{"compound": "amorphous In-Ga-Zn oxide (In:Ga:Zn = 1:3:6)", "system": "84 O atoms, defect-free, quenched sample 1", "method": "r²SCAN", "remark": "such values missed their lab check; a learned potential made the glass", "absolute oxygen-17 quadrupolar coupling C_Q averaged over all oxygen atoms [MHz]": 3.62, "mean absolute value of C_Q (e²qQ/h) for ¹⁷O at the 34 sites bound to 3 metal centres [MHz]": 4.85, "mean absolute value of C_Q (e²qQ/h) for ¹⁷O at the 49 sites bound to 4 metal centres [MHz]": 2.75}